DFT results

At the transition-state theory on r2SCAN+rVV10 level, the reaction C4H7O* + H2O → butanal + OH* at a full inhibitor layer of butanal (bound by butanal → C4H7O* + ½ H2; 5.6 per nm²) on clean TiN(100) surface (at a gas pressure of 10 Pa, in a 1.78 nm² simulation cell) (remark: this method missed its lab check on layers' densities and losses) shows a log10 of the reaction probability per collision (250 °C) of -0.1. At the transition-state theory on rev-vdW-DF2//r2SCAN+rVV10 level, H2O adsorbed on a full inhibitor layer of trimethylamine (bound by NMe3 → C3H8N* + ½ H2; 3.2 per nm²) on bare Ru(0001) surface (at a gas pressure of 10 Pa, in a 1.57 nm² simulation cell) (remark: r2SCAN+rVV10 missed its lab check on layers' densities and losses; includes a rearrangement of the surface) shows a log10 of the equilibrium fractional coverage by the intact molecule, ignoring reactions (250 °C) of -6.2. At the rev-vdW-DF2//r2SCAN+rVV10 level, tricarbonyl(cycloheptatriene)molybdenum adsorbed on a full inhibitor layer of butanal (bound by butanal → C4H7O* + ½ H2; 4.0 per nm²) on bare W(110) (1.48 nm² cell) (remark: not checked against measurements) shows a molecular adsorption energy (negative if bound) of -0.44 eV. At the transition-state theory on optB88-vdW//r2SCAN+rVV10 level, the reaction O-H* + Ru(EtCp)2 → O-Ru(EtCp)* + EtCpH (Ru(EtCp)2 = bis(ethylcyclopentadienyl)ruthenium) at a full inhibitor layer of (dimethylamino)dimethyl(octyl)silane (bound by SiMe2(nOct)(NMe2) + H* → SiC10H23* + C2H7N; 2.8 per nm²), less one molecule per cell, on amorphous SiO2 film surface with an areal OH density of 4.1/nm² (at a gas pressure of 10 Pa, in a 1.45 nm² simulation cell) (remark: not checked against measurements; an unconfirmed saddle; one patch of a glass that a learned potential made; the reference layer relaxed to a lower form; the separated products may be too high; the slab has a lower form; with estimated vibrations) shows a log10 of the net rate per site in s⁻¹, ignoring competing reactions (150 °C) of -15.4, a log10 of the net rate per site in s⁻¹, ignoring competing reactions (250 °C) of -11.9 and a log10 of the net rate per site in s⁻¹, ignoring competing reactions (350 °C) of -10.2. At the transition-state theory on rev-vdW-DF2//r2SCAN+rVV10 level, the reaction Mo(CO)6 → Mo(CO)5* + CO* at a full inhibitor layer of (dimethylamino)trimethylsilane (bound by SiMe3(NMe2) → SiC5H14N* + ½ H2; 2.0 per nm²) on bare Mo(110) (1.54 nm² cell, gas at 10 Pa) (remark: not checked against measurements; from a constrained structure, not a true saddle; the inhibitors move aside, over an unknown barrier; the rate leaves out the wait in a deeper state, so may be far too fast; the top may be a constrained point on the way into the layer; with estimated vibrations) shows a log10 of the reverse rate constant in s⁻¹ (250 °C) of -26.8 and a log10 of the reaction probability per collision (250 °C) of -12.2. According to transition-state theory on optB88-vdW//r2SCAN+rVV10, the reaction HfCp(NMe2)3 → C11H22HfN3* + H* (by C-H scission; HfCp(NMe2)3 = (cyclopentadienyl)tris(dimethylamido)hafnium) at a full inhibitor layer of thiophene (bound by thiophene → C4H3S* + ½ H2; 4.7 per nm²) on bare Cu(111) surface (at a gas pressure of 10 Pa, in a 1.48 nm² simulation cell) (remark: not checked against measurements; a product has no bond to the surface, and might desorb; assumes that the H is carried off; with estimated vibrations) has a log10 of the net rate per site in s⁻¹, ignoring competing reactions (150 °C) of -15.8, a log10 of the net rate per site in s⁻¹, ignoring competing reactions (250 °C) of -13.3 and a log10 of the net rate per site in s⁻¹, ignoring competing reactions (350 °C) of -11.5. At the ωB97M-V//r2SCAN+rVV10 level, the reaction [C4H7O2]* + Hf(NMe2)4 → NMe2* + [C4H7O2]Hf(NMe2)3* (Hf(NMe2)4 = tetrakis(dimethylamido)hafnium) at a full inhibitor layer of butanoic acid (bound by nPrCOOH + OH* → C4H7O2* + H2O; 5.0 per nm²) on amorphous HfO2 with 6.7 OH per nm² (1.19 nm² cell) (remark: not checked against measurements; from a constrained structure, not a true saddle; one patch of a glass that a learned potential made) shows a transition-state energy (relative to the separated reactants) of 2.03 eV and an activation barrier (from the adsorbed state) of 2.84 eV. According to transition-state theory on rev-vdW-DF2//r2SCAN+rVV10, H2 adsorbed on wurtzite CoO(0001) with 5.7 bridging OH per nm² (a model of cobalt's native oxide), carrying the product of Mo(CO)6 → Mo(CO)5* + CO (A = 1.40 nm² per cell) (remark: not checked against measurements; this method nearly closes the oxide's gap) has a log10 of the rate constant of molecular desorption in s⁻¹ (450 °C) of 13.2. At the r2SCAN+rVV10 level, the reaction Mo(cht)(CO)3 → MoC10H8O3* (in which its C bonds to the surface's N; Mo(cht)(CO)3 = tricarbonyl(cycloheptatriene)molybdenum) on distorted bare cubic TaN(100) surface (A = 1.54 nm² per cell) (remark: this method missed its lab check on barriers; a structure isn't fully relaxed; the ideal slab's distortion is peculiar to this cell) shows a transition-state energy (relative to the separated reactants) of -2.14 eV. According to transition-state theory on optB88-vdW//r2SCAN+rVV10, H2 adsorbed on AlN(0001), with NH2 on three in four of the top Al atoms and NH3 on the rest, carrying the product of Ru(PhEt)(Et-chd) → Ru(PhEt)* + Et-chd (1.00 nm² cell) (remark: not checked against measurements; includes a rearrangement of the surface; the polar slab has an unscreened field; the precursor's own reaction is doubtful) has a Arrhenius activation energy of molecular desorption (250 °C) of 0.05 eV, a log10 of the rate constant of molecular desorption in s⁻¹ (150 °C) of 11.6, a log10 of the rate constant of molecular desorption in s⁻¹ (250 °C) of 11.7, a log10 of the rate constant of molecular desorption in s⁻¹ (350 °C) of 11.8 and a log10 of the rate constant of molecular desorption in s⁻¹ (450 °C) of 11.8.